- Mn5S6 (P-31c): r²SCAN (remark: not the ground state) magnetic moment 2.09 μB per atom
- ScGaH4F2 (I4/mmm): B3PW91 calculated Eg (direct) 4.151 eV
- CsKLaBiS4 (P2/m, No. 10): HSE mean S-site bond distance (CN = 3) 2.883 Å
- Ba2CaRuSe6 (I4/m), +2.4% biaxial strain in the (001) plane, other dimensions held: HSE magnetic moment 0.00 μB per atom
- CuAu2In2 (P-3m1): BLYP (remark: doubtful: it includes the strain energy of another functional's geometry) E_f -0.05 eV per atom
- CsBrF2 (R-3m), on the lattice of RbBrF2: GGA-PBEsol ⟨dNN⟩ 2.177 Å, mean Cs-site bond distance (CN = 6) 2.824 Å
- WPt2Co (Cmcm), at 2 GPa: GGA-PBEsol magnetic moment 0.10 μB per atom
- CaZnPH (P6_3mc, No. 186): DD-RSH-CAM calculated band-gap energy 1.73 eV
- RbLiSe (P4/nmm, No. 129), under uniaxial strain of +2.4% in the [100] direction, other dimensions fixed: GGA-PBEsol (remark: without LO-TO splitting) highest-frequency Γ mode without LO–TO splitting 349 1/cm
- Li4Si2S5O (Cm, No. 8): mBJ directional harmonic mean hole mass ⟨1/mh*⟩⁻¹ 0.965 m_e
- Hf4CoGa (P4/mcc, No. 124): SevenNet-0 (machine-learned potential) (remark: without LO-TO splitting) highest-frequency Γ mode without LO–TO splitting 240 1/cm
- SmTeF (P4/nmm, No. 129): SevenNet-l3i5 (machine-learned potential) lowest zone-center optical phonon frequency (negative if imaginary) 65.09 1/cm
- Hf5TeS3 (Cm): r²SCAN mean distance between the Hf site and its first-shell neighbors 2.819 Å
- LaRuPtSi2 (P4/nmm, No. 129): DFT-LDA DOS near EF (about ±0.2 eV) 0.445 states/eV per atom
- Ba4Ga6O12S (I-43m, No. 217): mBJ effective mass of electrons 0.54 m_e
- Fr2ZnCdAs2 (P-6m2), +1.5% biaxial strain in the (0001) plane: GGA-PBEsol mean atomic volume 33.8 Å^3/atom